Calculated properties

Formula & Case & Functional & Remark & Result \\
\hline
amorphous In-Ga oxide (In:Ga = 2:1) & In atom (with a share of the trapped electrons; neighbours O at 2.09, 2.11 and 2.25 Å; nearest metal In at 2.89 Å; 1.64 Å from the defect) at an O vacancy (charge 0; the missing O was bonded to 3 In; nearest metals In at 1.6 Å, In at 1.9 Å, In at 2.3 Å, In at 3.3 Å and In at 3.5 Å) & HSE06 on r2SCAN geometries & such values missed their lab check, which had only other elements; a learned potential made the glass; the sign means little, as η is near 1 & ¹¹⁵In NMR quadrupolar coupling parameter C_Q -193 MHz; EFG tensor asymmetry 0.88 \\
amorphous In-Ga-Zn oxide (In:Ga:Zn = 2:3:1) & In atom (bonded to 5 O and 1 H; to 6 O without the defect; 2.03 Å from the defect) at an O vacancy holding two H (charge 0; as two H on metals; the missing O was bonded to 1 In, 2 Ga and 1 Zn; nearest metals Ga at 2.0 Å, Ga at 2.2 Å, In at 2.3 Å, Zn at 2.8 Å and Ga at 3.4 Å) & r2SCAN & such values missed their lab check, which had only other elements; a learned potential made the glass & ¹¹⁵In NMR quadrupolar coupling parameter C_Q 255 MHz; EFG tensor asymmetry 0.15 \\
indium gallium oxide (amorphous, 3 In per 1 Ga) & In atom (bonded to 6 O; to 5 O without the defect; 3.76 Å from the defect) at an O vacancy with one H 2.3 Å away (charge -1; as H on metal; the missing O was bonded to 3 In; the metals nearest to the vacant site are In at 1.3 Å, In at 2.0 Å, In at 2.5 Å, In at 3.7 Å and In at 3.8 Å) & r2SCAN & such values missed their lab check, which had only other elements; a learned potential made the glass; the structure isn't a minimum in HSE06; it may ionize in a larger cell; metals trap two of the electrons, and in HSE06 such forms are almost never as stable as charge +1 & ¹¹⁵In NMR quadrupolar coupling parameter C_Q -344 MHz; EFG tensor asymmetry 0.51 \\
amorphous In-Zn oxide (In:Zn = 5:1) & In atom (bonded to 4 O; 3.16 Å from the defect) at two interstitial H from a split H2 (charge 0; as one H on metal and a hydroxyl; the metals nearest to either H are In at 1.8 Å, Zn at 2.3 Å, Zn at 2.4 Å, In at 2.8 Å and In at 2.8 Å) & LAK on r2SCAN geometries & such values missed their lab check, which had only other elements; a learned potential made the glass & ¹¹⁵In NMR quadrupolar coupling parameter C_Q 295 MHz \\
a-In–Ga–Zn–O with cation ratio In:Ga:Zn = 5:1:3 & In atom (with a share of the trapped electrons; neighbours O at 2.15, 2.26, 2.27, 2.31 and 2.49 Å; nearest metal Zn at 2.87 Å; 2.91 Å from the defect) at interstitial H (charge -1; as a hydroxyl; nearest metals Zn at 2.3 Å, Zn at 2.4 Å, In at 2.5 Å, Zn at 2.7 Å and Ga at 2.8 Å) & r2SCAN & such values missed their lab check, which had only other elements; a learned potential made the glass; the structure isn't a minimum in HSE06; it may ionize in a larger cell; metals trap two of the electrons, and in HSE06 such forms are almost never as stable as charge +1; includes a lasting rearrangement of the glass; the sign means little, as η is near 1 & ¹¹⁵In NMR quadrupolar coupling parameter C_Q -234 MHz; EFG tensor asymmetry 0.99 \\
indium gallium oxide (amorphous, 1 In per 1 Ga) & In atom (bonded to 4 O; to 5 O without the defect; 2.44 Å from the defect) at an O vacancy holding one H (charge +1; as H on metal; the missing O was bonded to 1 In and 2 Ga; nearest metals Ga at 1.9 Å, Ga at 1.9 Å, In at 2.4 Å, In at 3.4 Å and Ga at 3.5 Å) & LAK on r2SCAN geometries & such values missed their lab check, which had only other elements; a learned potential made the glass & ¹¹⁵In NMR quadrupolar coupling parameter C_Q -258 MHz \\
indium zinc oxide (amorphous, 1 In per 2 Zn) & In atom (bonded to 5 O; 3.18 Å from the defect) at an O vacancy holding two H (charge 0; as two H on metals; the missing O was bonded to 2 In and 2 Zn; nearest metals Zn at 1.9 Å, In at 2.4 Å, Zn at 2.6 Å, In at 2.8 Å and Zn at 3.0 Å) & LAK on r2SCAN geometries & such values missed their lab check, which had only other elements; a learned potential made the glass & ¹¹⁵In NMR quadrupolar coupling parameter C_Q 272 MHz \\
indium zinc oxide (amorphous, 2 In per 1 Zn) & In atom (bonded to 5 O; to 6 O without the defect; 2.36 Å from the defect) at an O vacancy holding one H (charge +1; as H on metal; the missing O was bonded to 4 In; nearest metals In at 1.9 Å, In at 2.4 Å, In at 2.4 Å, In at 2.8 Å and Zn at 3.5 Å) & r2SCAN & such values missed their lab check, which had only other elements; a learned potential made the glass & ¹¹⁵In NMR quadrupolar coupling parameter C_Q -99 MHz; EFG tensor asymmetry 0.26 \\
a-In–Ga–Zn–O with cation ratio In:Ga:Zn = 3:1:1 & In atom (bonded to 6 O; 3.85 Å from the defect) at an O vacancy holding one H (charge +1; as H on metal; the missing O was bonded to 2 In and 2 Zn; nearest metals Zn at 1.7 Å, Zn at 1.8 Å, In at 2.5 Å, In at 2.7 Å and Zn at 3.6 Å) & r2SCAN & such values missed their lab check, which had only other elements; a learned potential made the glass & ¹¹⁵In NMR quadrupolar coupling parameter C_Q 145 MHz; EFG tensor asymmetry 0.20 \\
amorphous In-Ga-Zn oxide (In:Ga:Zn = 1:4:1) & In atom (bonded to 5 O; 2.41 Å from the defect) at interstitial H (charge -1; as a hydroxyl; nearest metals Ga at 2.4 Å, In at 2.4 Å, Ga at 2.5 Å, Zn at 2.6 Å and Ga at 2.7 Å) & LAK on r2SCAN geometries & such values missed their lab check, which had only other elements; a learned potential made the glass; metals trap two of the electrons, and in HSE06 such forms are almost never as stable as charge +1 & ¹¹⁵In NMR quadrupolar coupling parameter C_Q 216 MHz \\
amorphous In-Ga oxide (In:Ga = 1:5) & In atom (bonded to 5 O; 3.31 Å from the defect) at an O vacancy (charge +2; the missing O was bonded to 3 Ga; nearest metals Ga at 1.6 Å, Ga at 2.4 Å, Ga at 3.1 Å, In at 3.3 Å and Ga at 3.6 Å) & HSE06 on r2SCAN geometries & such values missed their lab check, which had only other elements; a learned potential made the glass; includes a lasting rearrangement of the glass & ¹¹⁵In NMR quadrupolar coupling parameter C_Q -195 MHz \\
amorphous In-Ga-Zn oxide (In:Ga:Zn = 4:1:1) & In atom (bonded to 4 O and 1 H; to 5 O without the defect; 1.83 Å from the defect) at an O vacancy with one H 2.9 Å away (charge -1; as H on metal; the missing O was bonded to 3 In and 1 Zn; the metals nearest to the vacant site are In at 1.9 Å, In at 2.1 Å, Zn at 2.2 Å, In at 2.2 Å and In at 3.6 Å) & r2SCAN & such values missed their lab check, which had only other elements; a learned potential made the glass; it may ionize in a larger cell; metals trap two of the electrons, and in HSE06 such forms are almost never as stable as charge +1 & ¹¹⁵In NMR quadrupolar coupling parameter C_Q -316 MHz; EFG tensor asymmetry 0.48 \\